Q: What does r²SCAN give for Zr on Sc's site in Al3Sc (Pm-3m)?
A: The q_Bader(Zr) is 0.84 e, the local magnetic moment on Zr is 0 Bohr magnetons and the minimum Zr-Al distance is 2.90 Å.

Q: What does r²SCAN on r²SCAN+rVV10 geometries give for a Zr atom (in C6H18N3Zr; bonded to 3 N, and to 3 N of the surface) of the adsorbed product of the step N-H* + Zr(NMe2)4 → N-Zr(NMe2)3* + HNMe2 on fully NH-covered TiN(111), with NH on the N sites that continue the bulk lattice (surface coverage 1.08 nm⁻²) (remark: an idealized termination; the product may have lower forms)?
A: The ground-state q_Bader(Zr) is 2.42 e, the final-state Bader charge of Zr, including the core-hole charge is 2.25 e and the screening electrons gained by the adsorbate with the core hole (Bader count, which overstates charge transfer) is 0.84.